Formula & Symmetry & Theory & Remark & E_form [eV per atom] & expt. \\
\hline
Mg4SnSi3N8 & P3m1 & DFT (PBEsol) & - & -0.8 & - \\
galena (lead(II) sulfide) & - & DFT (r2SCAN) & - & -0.7 & formation enthalpy = -100.4 kJ/mol (298 K) \\
ordered Si0.5Ge2.5N4 & R-3m & TPSS & doubtful: it includes the strain energy of another functional's geometry & -0.1 & - \\
B2 Br1 La1 O4 & P-1 & DFT (r2SCAN) & - & -2.9 & - \\